TiAl [P4/mmm], S trapped at a vacancy of Al, S next to 8 Ti and 4 Al, including the vacancy's formation, S taken from H2S with release of H2, removed Al referred to the pure element by RPBE on rescaled r2SCAN geometries (remark: not checked against measurements; run without spin, though r2SCAN would give the crystal moments) → solution energy (without zero-point energy) 0.76 eV, solution energy (with zero-point energy from r2SCAN) 0.65 eV